Computed values

formula  case  method  remark  result
Σ35 (513)[11-2] symmetric tilt grain boundary in fcc Cu  -  RPBE  not checked against measurements  work of separation (W_sep) 2.12 J m⁻²
Σ19 (32-50)[0001] symmetric tilt grain boundary in hcp Zr  -  DFT (r2SCAN)  not checked against measurements; r2SCAN puts another bulk phase lower; a lower structure may exist; the work of separation may be too high; may not be converged; may depend on the cell's size  work of separation (W_sep) 3.13 J m⁻²
fcc Al grain boundary (Σ13, symmetric tilt, rotation axis [-111], GB plane (431))  -  DFT (PBEsol)  not checked against measurements  work of separation (W_sep) 1.79 J m⁻²
the Σ67 (776)[1-10] symmetric tilt grain boundary in bcc W  -  DFT (r2SCAN)  not checked against measurements  work of separation (W_sep) 5.06 J m⁻²
Σ11 (113)[1-10] symmetric tilt grain boundary in diamond-cubic Si  -  hybrid DFT (HSE06)  not checked against measurements  work of separation (W_sep) 2.74 J m⁻²
the Σ9 (552)/(-1-12)[1-10] asymmetric tilt grain boundary in CsCl-type RuAl  -  DFT (r2SCAN)  not checked against measurements  work of separation (W_sep) 3.80 J m⁻²
the Σ13 (510)[001] symmetric tilt grain boundary in fcc Au  -  DFT (r2SCAN)  not checked against measurements  work of separation (W_sep) 1.76 J m⁻²
hcp Ru(10-10) on both sides of 6.9 Cl atoms per nm²  listed from the bottom up, close-packed rows parallel  DFT (PBEsol)  the same calculation in r2SCAN missed its lab check; an idealized interface  lowest work of separation over all cuts 2.27 J m⁻²